{"formula": "polar orthorhombic (Pca21) ZrO2 with Ti on 12.5% of the cation sites", "case": "stress-free, one quasi-random Zr28Ti4O64 cell, uniform polarization reversal with the polar and spacer layers swapping roles", "xc": "r²SCAN+rVV10", "remark": "not checked against measurements; the band's highest image may be no saddle; another path to the same state is lower", "transition-state energy for polarization switching, relative to the initial polar state [meV per formula unit]": 58.1}
{"formula": "Gd,Ti-codoped polar orthorhombic (Pca2_1) Hf0.5Zr0.5O2 with Gd on 6.25% and Ti on 3.12% of the cation sites and compensating vacancies on 1.56% of the O sites", "case": "stress-free, one quasi-random Zr15Hf14Gd2TiO63 cell, uniform polarization reversal with the polar and spacer layers swapping roles", "xc": "r²SCAN+rVV10", "remark": "not checked against measurements", "transition-state energy for polarization switching, relative to the initial polar state [meV per formula unit]": 31.8, "E_reversed − E_initial (dopants fixed in place) [meV per formula unit]": 8.0, "Ps along c (ΔP/2) [μC/cm²]": 48.0}
{"formula": "polar Pca2₁ phase of ZrO2 with 6.25 cat.% Ga and compensating vacancies on 1.56% of O sites", "case": "stress-free, one quasi-random Zr30Ga2O63 cell, uniform polarization reversal with the polar and spacer layers swapping roles", "xc": "r²SCAN+rVV10", "remark": "not checked against measurements", "transition-state energy for polarization switching, relative to the initial polar state [meV per formula unit]": 29.4, "E_reversed − E_initial (dopants fixed in place) [meV per formula unit]": 22.1, "Ps along c (ΔP/2) [μC/cm²]": 43.3}
{"formula": "polar orthorhombic (Pca21) Hf0.5Zr0.5O2 with Gd on 6.25% of the cation sites, Ge on 3.12% of the cation sites and compensating vacancies on 1.56% of the O sites", "case": "stress-free, one quasi-random Zr15Hf14Gd2GeO63 cell, uniform polarization reversal with the polar and spacer layers swapping roles", "xc": "r²SCAN+rVV10", "remark": "not checked against measurements", "transition-state energy for polarization switching, relative to the initial polar state [meV per formula unit]": 38.2, "E_reversed − E_initial (dopants fixed in place) [meV per formula unit]": 23.0, "Ps along c (ΔP/2) [μC/cm²]": 45.7}
{"formula": "w-GaN:In with In at 33.3% of cation sites", "case": "(0001) film at -3% biaxial strain, one quasi-random Ga32In16N48 cell, lowest unconstrained path found for polarization reversal in 48 formula units", "xc": "r²SCAN+rVV10", "remark": "not checked against measurements", "transition-state energy for polarization switching, relative to the initial polar state [meV per formula unit]": 122.1}
{"formula": "ZrO2:Ge (Pca2₁, Ge on 6.25% of cation sites)", "case": "(001) film at +1% biaxial strain, one quasi-random Zr30Ge2O64 cell, uniform polarization reversal with oxygen crossing the cation planes, through Pbcm", "xc": "LDA", "remark": "not checked against measurements", "transition-state energy for polarization switching, relative to the initial polar state [meV per formula unit]": 146.8, "E_reversed − E_initial (dopants fixed in place) [meV per formula unit]": 0.4, "Ps along c (ΔP/2) [μC/cm²]": 76.4}
{"formula": "wurtzite Al0.75Sc0.25N doped with Si (6.25% of cation sites), charge-compensated by cation vacancies (2.08% of cation sites)", "case": "stress-free, one quasi-random Al32Sc12Si3N48 cell, lowest unconstrained path found for polarization reversal in 48 formula units", "xc": "LDA", "remark": "not checked against measurements", "transition-state energy for polarization switching, relative to the initial polar state [meV per formula unit]": 64.3}
{"formula": "polar Pca2₁ phase of ZrO2 with 6.25 cat.% Y and compensating vacancies on 1.56% of O sites", "case": "(111) film at +1% biaxial strain, one quasi-random Zr30Y2O63 cell, lowest unconstrained path found for polarization reversal in 32 formula units", "xc": "r²SCAN", "remark": "not checked against measurements", "transition-state energy for polarization switching, relative to the initial polar state [meV per formula unit]": 20.7}
{"formula": "wurtzite GaN with Mg on 16.7% of the cation sites and Nb on 8.33% of the cation sites", "case": "stress-free, one quasi-random Ga36Mg8Nb4N48 cell, lowest unconstrained path found for polarization reversal in 48 formula units", "xc": "r²SCAN+rVV10", "remark": "not checked against measurements", "transition-state energy for polarization switching, relative to the initial polar state [meV per formula unit]": 100.5}
{"formula": "w-GaN:Yb with Yb at 8.33% of cation sites", "case": "stress-free, one quasi-random Ga44Yb4N48 cell, uniform polarization reversal through the layered hexagonal structure", "xc": "r²SCAN+rVV10", "remark": "not checked against measurements", "transition-state energy for polarization switching, relative to the initial polar state [meV per formula unit]": 415.5, "E_reversed − E_initial (dopants fixed in place) [meV per formula unit]": 0.2, "Ps along c (ΔP/2) [μC/cm²]": 128.3}
{"formula": "polar orthorhombic (Pca21) HfO2 with Y on 3.12% of the cation sites and F on 1.56% of the anion sites", "case": "stress-free, one quasi-random Hf31YO63F cell, uniform polarization reversal through the tetragonal structure", "xc": "GGA-PBEsol", "remark": "not checked against measurements", "transition-state energy for polarization switching, relative to the initial polar state [meV per formula unit]": 77.1, "E_reversed − E_initial (dopants fixed in place) [meV per formula unit]": 2.9, "Ps along c (ΔP/2) [μC/cm²]": 52.5}
{"formula": "Hf0.5Zr0.5O2 in the polar orthorhombic (Pca2₁) phase with anion-site N (3.12%) and compensating vacancies on 1.56% of the O sites", "case": "stress-free, one quasi-random Hf16Zr16O61N2 cell, lowest unconstrained path found for polarization reversal in 32 formula units", "xc": "r²SCAN+rVV10", "remark": "not checked against measurements", "transition-state energy for polarization switching, relative to the initial polar state [meV per formula unit]": 45.5}
{"formula": "polar Pca2₁ phase of ZrO2 with 9.38 cat.% Pb and compensating vacancies on 4.69% of O sites", "case": "stress-free, one quasi-random Zr29Pb3O61 cell, lowest unconstrained path found for polarization reversal in 32 formula units", "xc": "GGA-PBEsol", "remark": "not checked against measurements", "transition-state energy for polarization switching, relative to the initial polar state [meV per formula unit]": 40.5}
{"formula": "wurtzite Al0.67Sc0.33N with Mg on 6.25% of the cation sites and compensating vacancies on 2.08% of the N sites", "case": "stress-free, one quasi-random Al29Sc16Mg3N47 cell, lowest unconstrained path found for polarization reversal in 48 formula units", "xc": "HSE06 on r²SCAN+rVV10 geometries", "remark": "not checked against measurements", "transition-state energy for polarization switching, relative to the initial polar state [meV per formula unit]": 59.3}
{"formula": "w-AlN:La with La at 25% of cation sites", "case": "stress-free, one quasi-random Al36La12N48 cell, uniform polarization reversal through the layered hexagonal structure", "xc": "r²SCAN+rVV10", "remark": "not checked against measurements", "transition-state energy for polarization switching, relative to the initial polar state [meV per formula unit]": 319.3, "E_reversed − E_initial (dopants fixed in place) [meV per formula unit]": 17.7, "Ps along c (ΔP/2) [μC/cm²]": 115.7}
{"formula": "polar orthorhombic (Pca21) ZrO2 with Sr on 6.25% of the cation sites and compensating vacancies on 3.12% of the O sites, with the dopants filling adjacent cation planes in turn, normal to the polar phase's b axis", "case": "stress-free, Zr30Sr2O62 cell, lowest unconstrained path found for polarization reversal in 32 formula units", "xc": "r²SCAN+rVV10", "remark": "not checked against measurements", "transition-state energy for polarization switching, relative to the initial polar state [meV per formula unit]": 48.5}
{"formula": "polar orthorhombic (Pca21) Hf0.5Zr0.5O2 with Al on 6.25% of the cation sites and compensating vacancies on 1.56% of the O sites", "case": "(111) film at 0% biaxial strain, one quasi-random Hf15Zr15Al2O63 cell, uniform polarization reversal with the polar and spacer layers swapping roles", "xc": "r²SCAN", "remark": "not checked against measurements; another path to the same state is lower", "transition-state energy for polarization switching, relative to the initial polar state [meV per formula unit]": 41.6}
{"formula": "ZrO2:C (Pca2₁, C on 6.25% of cation sites)", "case": "stress-free, one quasi-random Zr30C2O64 cell, uniform polarization reversal with oxygen crossing the cation planes, through Pbcm", "xc": "GGA-PBEsol", "remark": "not checked against measurements", "transition-state energy for polarization switching, relative to the initial polar state [meV per formula unit]": 197.8, "E_reversed − E_initial (dopants fixed in place) [meV per formula unit]": 0.1, "Ps along c (ΔP/2) [μC/cm²]": 71.0}
{"formula": "polar Pca2₁ phase of ZrO2 with 6.25 cat.% Gd and compensating vacancies on 1.56% of O sites", "case": "(111) film at -2% biaxial strain, one quasi-random Zr30Gd2O63 cell, lowest unconstrained path found for polarization reversal in 32 formula units", "xc": "GGA-PBEsol", "remark": "not checked against measurements; the polar phase is strongly distorted", "transition-state energy for polarization switching, relative to the initial polar state [meV per formula unit]": 18.9}
{"formula": "polar orthorhombic (Pca21) Hf0.5Zr0.5O2 with S on 3.12% of the anion sites", "case": "stress-free, one quasi-random Hf16Zr16O62S2 cell, uniform polarization reversal with oxygen crossing the cation planes, through Pbcm", "xc": "GGA-PBEsol", "remark": "not checked against measurements", "transition-state energy for polarization switching, relative to the initial polar state [meV per formula unit]": 107.1, "E_reversed − E_initial (dopants fixed in place) [meV per formula unit]": 1.1, "Ps along c (ΔP/2) [μC/cm²]": 59.5}
{"formula": "polar orthorhombic (Pca21) ZrO2 with In on 3.12% of the cation sites and Nb on 3.12% of the cation sites", "case": "stress-free, one quasi-random Zr30InNbO64 cell, lowest unconstrained path found for polarization reversal in 32 formula units", "xc": "LDA", "remark": "not checked against measurements", "transition-state energy for polarization switching, relative to the initial polar state [meV per formula unit]": 32.4}
{"formula": "wurtzite Al0.75Sc0.25N with Gd on 4.17% of the cation sites", "case": "stress-free, one quasi-random Al34Sc12Gd2N48 cell, lowest unconstrained path found for polarization reversal in 48 formula units", "xc": "GGA-PBEsol", "remark": "not checked against measurements", "transition-state energy for polarization switching, relative to the initial polar state [meV per formula unit]": 68.1}
{"formula": "Hf0.5Zr0.5O2:Ti (Pca2₁, Ti on 6.25% of cation sites)", "case": "stress-free, one quasi-random Hf15Zr15Ti2O64 cell, lowest unconstrained path found for polarization reversal in 32 formula units", "xc": "GGA-PBEsol", "remark": "not checked against measurements", "transition-state energy for polarization switching, relative to the initial polar state [meV per formula unit]": 50.1}
{"formula": "polar Pca2₁ phase of HfO2 with 12.5 cat.% Lu and compensating vacancies on 3.12% of O sites", "case": "stress-free, one quasi-random Hf28Lu4O62 cell, uniform polarization reversal through the tetragonal structure", "xc": "r²SCAN", "remark": "not checked against measurements; the tetragonal structure is distorted", "transition-state energy for polarization switching, relative to the initial polar state [meV per formula unit]": 44.8, "E_reversed − E_initial (dopants fixed in place) [meV per formula unit]": 29.9, "Ps along c (ΔP/2) [μC/cm²]": 42.2}
{"formula": "Pca2₁ ZrO2 with 3.12% Al on cation sites and 1.56% F on anion sites", "case": "stress-free, one quasi-random Zr31AlO63F cell, lowest unconstrained path found for polarization reversal in 32 formula units", "xc": "r²SCAN+rVV10", "remark": "not checked against measurements", "transition-state energy for polarization switching, relative to the initial polar state [meV per formula unit]": 31.5}
{"formula": "hexagonal wurtzite Al0.75Sc0.25N with a cation-site Hf fraction of 8.33% and an anion-site C fraction of 8.33%", "case": "stress-free, one quasi-random Al32Sc12Hf4C4N44 cell, lowest unconstrained path found for polarization reversal in 48 formula units", "xc": "HSE06 on r²SCAN+rVV10 geometries", "remark": "not checked against measurements", "transition-state energy for polarization switching, relative to the initial polar state [meV per formula unit]": 58.9}
{"formula": "polar Pca2₁ phase of ZrO2 with 3.12 cat.% Mg and compensating vacancies on 1.56% of O sites", "case": "(111) film at -2% biaxial strain, one quasi-random Zr31MgO63 cell, uniform polarization reversal with the polar and spacer layers swapping roles", "xc": "r²SCAN", "remark": "not checked against measurements", "transition-state energy for polarization switching, relative to the initial polar state [meV per formula unit]": 35.2, "E_reversed − E_initial (dopants fixed in place) [meV per formula unit]": 26.3, "Ps along c (ΔP/2) [μC/cm²]": 50.3}
{"formula": "polar Pca2₁ phase of ZrO2 with 3.12 cat.% Co and compensating vacancies on 1.56% of O sites", "case": "stress-free, one quasi-random Zr31CoO63 cell, uniform polarization reversal with the polar and spacer layers swapping roles", "xc": "r²SCAN", "remark": "not checked against measurements", "transition-state energy for polarization switching, relative to the initial polar state [meV per formula unit]": 40.0, "E_reversed − E_initial (dopants fixed in place) [meV per formula unit]": 20.1, "Ps along c (ΔP/2) [μC/cm²]": 47.7}
{"formula": "La,Al-codoped polar orthorhombic (Pca2_1) Hf0.5Zr0.5O2 with La on 6.25% and Al on 6.25% of the cation sites and compensating vacancies on 3.12% of the O sites", "case": "stress-free, one quasi-random Hf14Zr14La2Al2O62 cell, uniform polarization reversal with the polar and spacer layers swapping roles", "xc": "LDA", "remark": "not checked against measurements; the polar phase is strongly distorted; includes an atom's hop to another site", "transition-state energy for polarization switching, relative to the initial polar state [meV per formula unit]": 18.1, "E_reversed − E_initial (dopants fixed in place) [meV per formula unit]": 8.6, "Ps along c (ΔP/2) [μC/cm²]": 42.3}
{"formula": "Pca2₁ ZrO2 with 3.12% Gd on cation sites and 1.56% F on anion sites", "case": "stress-free, one quasi-random Zr31GdO63F cell, uniform polarization reversal with oxygen crossing the cation planes, through Pbcm", "xc": "GGA-PBEsol", "remark": "not checked against measurements", "transition-state energy for polarization switching, relative to the initial polar state [meV per formula unit]": 132.7, "E_reversed − E_initial (dopants fixed in place) [meV per formula unit]": -0.1, "Ps along c (ΔP/2) [μC/cm²]": 65.3}
{"formula": "polar Pca2₁ phase of ZrO2 with 6.25 cat.% Sr and compensating vacancies on 3.12% of O sites", "case": "stress-free, one quasi-random Zr30Sr2O62 cell, uniform polarization reversal with oxygen crossing the cation planes, through Pbcm", "xc": "r²SCAN+rVV10", "remark": "not checked against measurements", "transition-state energy for polarization switching, relative to the initial polar state [meV per formula unit]": 117.9, "E_reversed − E_initial (dopants fixed in place) [meV per formula unit]": 0.1, "Ps along c (ΔP/2) [μC/cm²]": 62.3}
{"formula": "hexagonal wurtzite AlN with a cation-site Mg fraction of 4.17% and an anion-site O fraction of 4.17%", "case": "stress-free, one quasi-random Al46Mg2N46O2 cell, lowest unconstrained path found for polarization reversal in 48 formula units", "xc": "HSE06 on r²SCAN+rVV10 geometries", "remark": "not checked against measurements", "transition-state energy for polarization switching, relative to the initial polar state [meV per formula unit]": 83.4}